amorphous oxide of In and Ga in the atomic ratio 1:2, O atom (neighbours Ga at 1.78 Å (which has 4 O), Ga at 1.79 Å (4 O); 3.12 Å from the defect) at an O vacancy (charge +2; the missing O was bonded to 2 In and 1 Ga; nearest metals In at 2.2 Å, In at 2.3 Å, Ga at 2.8 Å, Ga at 3.3 Å and Ga at 3.5 Å); HSE06 on r2SCAN geometries (remark: such values missed their lab check; a learned potential made the glass; includes a lasting rearrangement of the glass); ¹⁷O quadrupolar coupling constant C_Q -5.99 MHz; electric field gradient asymmetry parameter 0.64